Calculated properties

| compound | symmetry | system | method | remark | mean outward displacement of first-shell atoms from the defect site [Å] | maximum host-atom displacement [Å] |
|---|---|---|---|---|---|---|
| orthorhombic Sn3Si7 | Imm2 | neutral V_Sn (site 1 of 3), 30-atom cell | r2SCAN | - | -0.795 | 2.566 |
| hexagonal Pd2Ag7 | P-62m | neutral V_Pd, 27-atom cell | r2SCAN | doubtful: a reported test of magnetic order or of stability may not show what is said of it | -0.209 | 1.376 |